First-principles data

CaMoB4 (P6/mmm, No. 191); DFT (PBEsol); mean density of states in a window of roughly ±0.2 eV centred on EF: 0.211 states/eV per atom; Hill shear modulus: 195.7 GPa; Hill-averaged Young's modulus: 444.6 GPa; elastic constant C11: 525.0 GPa; elastic constant C12: 51.97 GPa; elastic constant C13: 81.15 GPa
alpha-Ti (P63/mmc), +1% biaxial strain in the (10-10) plane; HSE03; mean density of states in a window of roughly ±0.2 eV centred on EF: 0.662 states/eV per atom; mean magnitude of the group velocity on the Fermi surface: 3.745 10⁵ m/s
Y2CoGe3 (Cm, No. 8); N12; mean density of states in a window of roughly ±0.2 eV centred on EF: 0.580 states/eV per atom
Y3Co2Ga (P4/mmm, No. 123), (001)-plane biaxial strain: -2.25%; r2SCAN+rVV10; mean density of states in a window of roughly ±0.2 eV centred on EF: 0.483 states/eV per atom; spin polarisation near the Fermi level: -4.14 %; largest on-site spin moment: 1.454 μ_B
Ta2Se (P4/nmm); r2SCAN meta-GGA; mean density of states in a window of roughly ±0.2 eV centred on EF: 0.603 states/eV per atom
Zr2WNi (P4/mmm, No. 123); MS0; mean density of states in a window of roughly ±0.2 eV centred on EF: 0.833 states/eV per atom; mean magnitude of the group velocity on the Fermi surface: 3.773 10⁵ m/s
La3YBi4 (Cmmm, No. 65), +4.5% shear deformation between [100] and [001]; vdW-DF-cx; mean density of states in a window of roughly ±0.2 eV centred on EF: 0.146 states/eV per atom; strain energy: 13.74 meV/atom; shear stress τ: 2.879 GPa
NbSe4 (P4/mcc); LDA+SOC; mean density of states in a window of roughly ±0.2 eV centred on EF: 0.273 states/eV per atom
Ba3ZnO (Pm-3m, No. 221), cell parameters taken from Ca3ZnO; DFT (PBEsol); mean density of states in a window of roughly ±0.2 eV centred on EF: 0.930 states/eV per atom
SrAlF6 (Fm-3m), +3.6% biaxial strain in the (001) plane; DFT (PBEsol); mean density of states in a window of roughly ±0.2 eV centred on EF: 1.732 states/eV per atom; strain energy: 17.09 meV/atom; half-trace of the in-plane stress tensor (compression negative): 3.580 GPa
Hf2ZrGa3 (Cmmm, No. 65), (001)-plane biaxial strain: +0.75%; r2SCAN meta-GGA; mean density of states in a window of roughly ±0.2 eV centred on EF: 0.600 states/eV per atom; strain energy: 1.236 meV/atom; half-trace of the in-plane stress tensor (compression negative): 1.347 GPa
AlNiP (P63/mmc, No. 194); SCAN; mean density of states in a window of roughly ±0.2 eV centred on EF: 0.446 states/eV per atom
TiPdB (P-3m1, No. 164); HSE06 hybrid DFT; mean density of states in a window of roughly ±0.2 eV centred on EF: 0.290 states/eV per atom
BaPd2Cu3 (P6/mmm, No. 191); SG4; mean density of states in a window of roughly ±0.2 eV centred on EF: 0.306 states/eV per atom
VCu (Pmma, No. 51); vdW-DF3-opt2; mean density of states in a window of roughly ±0.2 eV centred on EF: 0.765 states/eV per atom; mean magnitude of the group velocity on the Fermi surface: 3.495 10⁵ m/s
CdHg2STe2 (C222, No. 21); DFT (PBEsol); mean density of states in a window of roughly ±0.2 eV centred on EF: 0.031 states/eV per atom